Simulation summary

CaMg$_{5}$Bi$_{4}$ in #164 by PET-MAD-S 1.6 (machine-learned potential) => elastic constant C44 18.20 GPa, Poisson's ratio (Hill average) 0.285, longitudinal speed of sound in a polycrystal 3.329 km/s, transverse speed of sound in a polycrystal 1.826 km/s, elastic Debye temperature 196.9 K
RuCuBi$_{2}$O$_{6}$ in #146 by DFT (r2SCAN) (remark: not the ground state; doubtful: this method may have relaxed the cell to another structure than the given one) => elastic constant C44 30.43 GPa, largest spin moment on one atom 1.424 μB
V2W in I4/mmm by HISS => elastic constant C44 -129.1 GPa
ordered Mg$_{0.5}$Zn$_{0.5}$La in #225 by HISS => elastic constant C44 36.82 GPa, Poisson's ratio (Hill average) 0.257, longitudinal speed of sound in a polycrystal 3.706 km/s, transverse speed of sound in a polycrystal 2.119 km/s, elastic Debye temperature 227.6 K
NbAu in #129 by hybrid DFT (HSE06) => elastic constant C44 49.80 GPa
YVN$_{2}$ in #194 by DFT (PBEsol) => elastic constant C44 156.0 GPa, Poisson's ratio (Hill average) 0.234, longitudinal speed of sound in a polycrystal 8.268 km/s, transverse speed of sound in a polycrystal 4.872 km/s, elastic Debye temperature 726.5 K
Mg$_{2}$AgInS$_{4}$ in #121 by MACE-MPA-0 (machine-learned potential) => elastic constant C44 25.86 GPa, Poisson's ratio (Hill average) 0.365, longitudinal speed of sound in a polycrystal 4.629 km/s, transverse speed of sound in a polycrystal 2.133 km/s, elastic Debye temperature 247.2 K
Ta$_{2}$TiIr in #225 by DFT (PBEsol) => elastic constant C44 80.06 GPa, Poisson's ratio (Hill average) 0.340, longitudinal speed of sound in a polycrystal 4.720 km/s, transverse speed of sound in a polycrystal 2.322 km/s, elastic Debye temperature 308.7 K
ordered RbAgSe$_{0.5}$Te$_{0.5}$ in #187 by DFT (PBEsol) => elastic constant C44 12.40 GPa, Poisson's ratio (Hill average) 0.270, longitudinal speed of sound in a polycrystal 3.082 km/s, transverse speed of sound in a polycrystal 1.731 km/s, elastic Debye temperature 182.3 K
Ga3AlAs3Sb in R3m by PET-MAD-S 1.6 (machine-learned potential) => elastic constant C44 32.83 GPa, Poisson's ratio (Hill average) 0.248, Vickers hardness (empirical estimate) 5.535 GPa, longitudinal speed of sound in a polycrystal 4.689 km/s, transverse speed of sound in a polycrystal 2.715 km/s, elastic Debye temperature 309.6 K
tungsten diarsenide in #194 by AM05 => elastic constant C44 60.11 GPa, Poisson's ratio (Hill average) 0.309, longitudinal speed of sound in a polycrystal 4.380 km/s, transverse speed of sound in a polycrystal 2.303 km/s, elastic Debye temperature 288.6 K
Ti$_{3}$C$_{2}$N in #164 by MACE-MPA-0 (machine-learned potential) => elastic constant C44 210.6 GPa, Poisson's ratio (Hill average) 0.213, longitudinal speed of sound in a polycrystal 10.44 km/s, transverse speed of sound in a polycrystal 6.308 km/s, elastic Debye temperature 963.7 K
SrMgGa$_{2}$Al in #119 by PET-OMAD-S (machine-learned potential) => elastic constant C44 40.80 GPa, Poisson's ratio (Hill average) 0.208, longitudinal speed of sound in a polycrystal 4.722 km/s, transverse speed of sound in a polycrystal 2.866 km/s, elastic Debye temperature 337.8 K
CSi$_{9}$ in #160 by PET-MAD-S 1.6 (machine-learned potential) => elastic constant C44 58.51 GPa, Poisson's ratio (Hill average) 0.246, Vickers hardness (empirical estimate) 9.154 GPa, longitudinal speed of sound in a polycrystal 8.613 km/s, transverse speed of sound in a polycrystal 5.000 km/s, elastic Debye temperature 628.8 K
platinum(II) sulfide in #131 by DFT (PBEsol) => elastic constant C44 28.50 GPa, Poisson's ratio (Hill average) 0.395, longitudinal speed of sound in a polycrystal 4.343 km/s, transverse speed of sound in a polycrystal 1.812 km/s, elastic Debye temperature 231.6 K
Zr2GaC in P63/mmc by SevenNet-0 (machine-learned potential) => elastic constant C44 44.48 GPa, Poisson's ratio (Hill average) 0.344, longitudinal speed of sound in a polycrystal 5.291 km/s, transverse speed of sound in a polycrystal 2.583 km/s, elastic Debye temperature 333.4 K
BiCuO$_{2}$ in #194 by SevenNet-l3i5+D3(BJ) (machine-learned potential) => elastic constant C44 7.44 GPa, highest zone-centre vibration of the computed cell 668.9 cm⁻¹, Poisson's ratio (Hill average) 0.418
PdPtNi$_{2}$ in #123 by EAM (force field) => elastic constant C44 88.70 GPa, Poisson's ratio (Hill average) 0.373, longitudinal speed of sound in a polycrystal 4.462 km/s, transverse speed of sound in a polycrystal 2.008 km/s, elastic Debye temperature 288.5 K
HfRuI6 in P-31m by PET-MAD-S 1.6+D3(BJ) (machine-learned potential) => elastic constant C44 10.47 GPa, Poisson's ratio (Hill average) 0.195
ordered AlP$_{0.5}$As$_{0.25}$Sb$_{0.25}$ in #156 by PET-OMat-S (machine-learned potential) => elastic constant C44 31.55 GPa, Poisson's ratio (Hill average) 0.273, Vickers hardness (empirical estimate) 5.300 GPa, longitudinal speed of sound in a polycrystal 5.906 km/s, transverse speed of sound in a polycrystal 3.302 km/s, elastic Debye temperature 381.3 K
Ag$_{8}$Al in #139 by EAM (force field) => elastic constant C44 44.54 GPa, Poisson's ratio (Hill average) 0.364, longitudinal speed of sound in a polycrystal 3.801 km/s, transverse speed of sound in a polycrystal 1.756 km/s, elastic Debye temperature 229.1 K
Hf4RuAl in I422 by PET-OMat-S (machine-learned potential) => elastic constant C44 23.45 GPa, Poisson's ratio (Hill average) 0.449, longitudinal speed of sound in a polycrystal 3.546 km/s, transverse speed of sound in a polycrystal 1.079 km/s, elastic Debye temperature 135.5 K
KNa3S2 in P-4m2 by PET-OMat-S (machine-learned potential) => elastic constant C44 5.93 GPa, Poisson's ratio (Hill average) 0.319, longitudinal speed of sound in a polycrystal 4.583 km/s, transverse speed of sound in a polycrystal 2.361 km/s, elastic Debye temperature 263.9 K
MgTaPt$_{2}$ in #123 by PET-OMAD-S (machine-learned potential) => elastic constant C44 105.0 GPa, Poisson's ratio (Hill average) 0.288, longitudinal speed of sound in a polycrystal 4.155 km/s, transverse speed of sound in a polycrystal 2.266 km/s, elastic Debye temperature 300.5 K
Mg3HgO4 in P3m1 by SevenNet-l3i5+D3(BJ) (machine-learned potential) => elastic constant C44 21.90 GPa, Poisson's ratio (Hill average) 0.368, longitudinal speed of sound in a polycrystal 5.267 km/s, transverse speed of sound in a polycrystal 2.410 km/s, elastic Debye temperature 340.7 K
Y$_{2}$CrN in #166 by SevenNet-l3i5 (machine-learned potential) => elastic constant C44 42.31 GPa, Poisson's ratio (Hill average) 0.274, longitudinal speed of sound in a polycrystal 4.346 km/s, transverse speed of sound in a polycrystal 2.425 km/s, elastic Debye temperature 295.0 K
AgCd$_{2}$GaSe$_{4}$ in #82 by PET-OMat-S (machine-learned potential) => elastic constant C44 22.90 GPa, Poisson's ratio (Hill average) 0.342, longitudinal speed of sound in a polycrystal 3.584 km/s, transverse speed of sound in a polycrystal 1.756 km/s, elastic Debye temperature 193.9 K
RbGaAsH in #156 by PET-OMat-S (machine-learned potential) => elastic constant C44 18.26 GPa, Poisson's ratio (Hill average) 0.234, longitudinal speed of sound in a polycrystal 3.703 km/s, transverse speed of sound in a polycrystal 2.183 km/s, elastic Debye temperature 250.2 K
MoRhNi in #194 by hybrid DFT (HSE06) (remark: doubtful) => elastic constant C44 66.23 GPa, Poisson's ratio (Hill average) 0.359, longitudinal speed of sound in a polycrystal 5.904 km/s, transverse speed of sound in a polycrystal 2.771 km/s, elastic Debye temperature 392.8 K
BaCaIr2N2 in P-4m2 by PET-MAD-S 1.6 (machine-learned potential) => elastic constant C44 23.86 GPa, Poisson's ratio (Hill average) 0.328, longitudinal speed of sound in a polycrystal 4.474 km/s, transverse speed of sound in a polycrystal 2.262 km/s, elastic Debye temperature 283.5 K
LaNiAs in #109 by SevenNet-0 (machine-learned potential) => elastic constant C44 28.61 GPa, Poisson's ratio (Hill average) 0.362, longitudinal speed of sound in a polycrystal 4.364 km/s, transverse speed of sound in a polycrystal 2.027 km/s, elastic Debye temperature 246.8 K
Ba$_{2}$MgF$_{6}$ in #139 by PET-MAD-S 1.6+D3(BJ) (machine-learned potential) => elastic constant C44 41.23 GPa, Poisson's ratio (Hill average) 0.258, longitudinal speed of sound in a polycrystal 4.860 km/s, transverse speed of sound in a polycrystal 2.776 km/s, elastic Debye temperature 376.2 K